At the rev-vdW-DF2 level, a single Cu adatom on bare wurtzite ZnO(10-10) (remark: the same calculation in r2SCAN+rVV10 missed its lab check on metal adatoms) shows an E_b of the adatom relative to the free atom (negative = bound) of -1.789 eV. At the RPBE level, an individual copper adatom on a two-monolayer pseudomorphic rhodium film on Ir(111) (remark: the same calculation in r2SCAN+rVV10 missed its lab check on metal adatoms; the added element's arrangement is assumed) shows an E_b of the adatom relative to the free atom (negative = bound) of -2.626 eV. According to PBEsol, a single molybdenum adatom on tungsten (110) subjected to 3% in-plane biaxial compression (remark: the same calculation in r2SCAN+rVV10 missed its lab check on metal adatoms) has an E_b of the adatom relative to the free atom (negative = bound) of -6.083 eV. According to r²SCAN+rVV10, a single W adatom on the Cu(100) surface whose outermost layer is one-quarter Sn (remark: this method missed its lab check on metal adatoms; the adatom is metastable, as it's lower once it enters or rearranges the surface; the added element's arrangement is assumed) has an E_b of the adatom relative to the free atom (negative = bound) of -3.141 eV. At the PBEsol level, an individual F atom on the (0001) surface of Ru (remark: not checked against measurements) shows an E_b of the adatom relative to the free atom (negative = bound) of -4.410 eV. At the HSE06+D3(BJ)//r²SCAN+rVV10 level, a single Cl adatom on bare α-Al2O3(0001) (remark: not checked against measurements) shows an E_b of the adatom relative to the free atom (negative = bound) of -1.157 eV. According to RPBE, a single Ru adatom on the Mo(110) surface whose outermost layer is one-quarter In (remark: the same calculation in r2SCAN+rVV10 missed its lab check on metal adatoms; the added element's arrangement is assumed) has an E_b of the adatom relative to the free atom (negative = bound) of -5.332 eV. According to PBEsol, an isolated Mo adatom on Rh(111) under 3% biaxial tensile strain (remark: the same calculation in r2SCAN+rVV10 missed its lab check on metal adatoms) has an E_b of the adatom relative to the free atom (negative = bound) of -6.052 eV. At the rev-vdW-DF2 level, a graphene-supported single S adatom (remark: not checked against measurements) shows an E_b of the adatom relative to the free atom (negative = bound) of -0.770 eV. According to RPBE, a single Cu adatom on Co(0001) with Sn in a quarter of its top layer (remark: the same calculation in r2SCAN+rVV10 missed its lab check on metal adatoms; the added element's arrangement is assumed) has an E_b of the adatom relative to the free atom (negative = bound) of -2.380 eV. At the PBEsol level, a single Cu adatom on Au(111) under 3% of biaxial compression (remark: the same calculation in r2SCAN+rVV10 missed its lab check on metal adatoms) shows an E_b of the adatom relative to the free atom (negative = bound) of -2.921 eV. At the r²SCAN+rVV10 level, a single Mo adatom on Ta(110) with Au in a quarter of its top layer (remark: this method missed its lab check on metal adatoms; the added element's arrangement is assumed) shows an E_b of the adatom relative to the free atom (negative = bound) of -4.609 eV. At the rev-vdW-DF2 level, a single Al adatom on bare cubic TaN(100), distorted (remark: the same calculation in r2SCAN+rVV10 missed its lab check on metal adatoms; a soft, vacancy-free slab, unlike the real crystal) shows an E_b of the adatom relative to the free atom (negative = bound) of -3.084 eV. According to r²SCAN+rVV10, a lone Al ad-atom directly on GaN(10-10), with no layer in between (remark: this method missed its lab check on metal adatoms) has an E_b of the adatom relative to the free atom (negative = bound) of -3.089 eV. At the rev-vdW-DF2 level, a single H adatom on 1L-WSe2 (remark: not checked against measurements) shows an E_b of the adatom relative to the free atom (negative = bound) of -1.030 eV. According to r²SCAN+rVV10, a lone C ad-atom directly on TaC(100), with no layer in between (remark: not checked against measurements) has an E_b of the adatom relative to the free atom (negative = bound) of -6.249 eV. At the RPBE level, an isolated Ru adatom on TiN(111) with F adsorbed at full coverage on the would-be N sites of the next layer (remark: the same calculation in r2SCAN+rVV10 missed its lab check on metal adatoms; an idealized termination) shows an E_b of the adatom relative to the free atom (negative = bound) of -1.929 eV. According to rev-vdW-DF2, a single platinum adatom on the hydrogen-terminated (111) surface of silicon (one hydrogen atom per top-layer atom) (remark: the same calculation in r2SCAN+rVV10 missed its lab check on metal adatoms; it lies within the top layers, so is no ordinary adatom) has an E_b of the adatom relative to the free atom (negative = bound) of -4.594 eV. At the RPBE level, an adsorbed N monomer on the clean (001) surface of beta-Mo2N (remark: not checked against measurements) shows an E_b of the adatom relative to the free atom (negative = bound) of -5.708 eV.